Calculations on an ordinary Ge-Ge bond with 2 additional hydrogen atoms close to the interface between GeO2 and germanium(001), model 2 (in the germanium, 0.0 Å away from interface 1) with DFT-r2SCAN (remark: one site in one model; the defect moves or rebonds away from this site; not checked against measurements) yield an energy of passivation with H2 molecules as the source or sink of atoms (EF midway between the Ge VBM and CBM, negative if exothermic) of -0.19 eV.